Computed values

| Formula | Symmetry | System | Method | Remark | Result |
|---|---|---|---|---|---|
| diamond cubic elemental silicon | No. 227 | pair made of a B substitutional and an Al substitutional, charge -1, spin 1/2, about C3v symmetry, nucleus: Si with 3 Si at 2.34 to 2.37 Å and 1 Al at 2.46 Å, 3.99 Å from the atom with the most spin, mean of 3 alike | DD-PBE0 on HSE06 geometries | probably depends on the cell's size | N↑ − N↓ in the atom's Voronoi cell 0.015 electrons |
| the gas-phase dissociation MnBr(CO)3⁻ → Mn(CO)3 + Br⁻ | - | - | ωB97M-V//ωB97X-D3(BJ) | not checked against measurements; the double hybrid and the other functionals disagree | dissociation energy at 0 K 2.26 eV |